First-principles data

- α-cristobalite SiO2(101) with 4.9 single silanols per nm², C atom (in C4H12NO3Si; bonded to 3 H and N) of the adsorbed product of the step O-SiMe2(NMe2)* + O3 → O-SiMe2(NMeCH2-OOOH)* (earlier: SiMe2(NMe2)2 binds at O-H and loses NMe2 as HNMe2), coverage 0.61 per nm²: PBEsol ΔSCF on r²SCAN+rVV10 geometries (remark: its lab check passed, but had no case like this; the product may have lower forms) C 1s XPS peak position on a binding-energy scale zeroed at the adsorbate-free surface's vacuum level and calibrated with one measured line 291.46 eV
- Ru(0001), with a full layer of H in fcc hollows, C atom (in C9H24NO3Si, which has no bond to the surface; bonded to 2 H, O and C; 4.1 Å above the adsorbate-free surface's top heavy atom; one of 2 alike) of reacted (3-aminopropyl)triethoxysilane (turned into C9H24NO3Si (with H from the slab, with no bond to the surface)), coverage 0.63 per nm²: RPBE ΔSCF on r²SCAN+rVV10 geometries (remark: its lab check passed, but had no case like this; other products may be lower; the hole is probably overscreened in this small cell) carbon 1s electron binding energy below the Fermi level after calibration against a single experimental peak 287.21 eV
- (110) surface of molybdenum with a 2×1 superstructure of oxygen in threefold hollows at half-monolayer coverage, C atom (bonded to H and 2 C) of intact adsorbed acetylacetone (enol), coverage 0.89 per nm²: r²SCAN ΔSCF on r²SCAN+rVV10 geometries (remark: its lab check passed, but had no case like this; at best metastable, as a reacted form is lower) carbon 1s electron binding energy below the Fermi level after calibration against a single experimental peak 284.34 eV
- bare RuAl(110), C atom (bonded to 3 H and O) of intact adsorbed MeOH, coverage 1.00 per nm²: RPBE ΔSCF on r²SCAN+rVV10 geometries (remark: its lab check passed, but had no case like this) carbon 1s electron binding energy below the Fermi level after calibration against a single experimental peak 286.52 eV
- bare TiN(100), C atom (bonded to 3 H and S) of intact adsorbed MeSH, coverage 0.86 per nm²: PBEsol ΔSCF on r²SCAN+rVV10 geometries (remark: its lab check passed, but had no case like this) carbon 1s electron binding energy below the Fermi level after calibration against a single experimental peak 286.28 eV
- bare monoclinic HfO2(001), C atom (in C3H9Si; bonded to 3 H and Si; one of 3 alike) of reacted SiMe3Cl (split into C3H9Si (on O) and Cl (on Hf)), coverage 0.95 per nm²: PBEsol ΔSCF on r²SCAN+rVV10 geometries (remark: its lab check passed, but had no case like this; the surface is metastable, as it has a lower form; other products may be lower) C 1s XPS peak position on a binding-energy scale zeroed at the adsorbate-free surface's vacuum level and calibrated with one measured line 289.37 eV
- gaseous trimethylamine (NMe3), C atom (bonded to 3 H and N; one of 3 alike), isolated molecule: RPBE ΔSCF on r²SCAN+rVV10 geometries C 1s photoelectron peak position on a vacuum-referenced binding-energy scale calibrated with one experimental line 291.22 eV, carbon 1s core-electron binding energy shift (ΔCEBE) from C bonded to 4 H in gaseous CH4 0.38 eV
- bare Rh(111) surface, C atom (bonded to O and 2 C, and to Rh of the surface; C-O 1.40 Å, C-C 1.44 to 1.50 Å, C-surface Rh 2.12 Å) of intact adsorbed acetylacetone (enol), coverage 1.01 per nm²: r²SCAN ΔSCF on r²SCAN+rVV10 geometries (remark: its lab check passed, but had no case like this) carbon 1s electron binding energy below the Fermi level after calibration against a single experimental peak 285.71 eV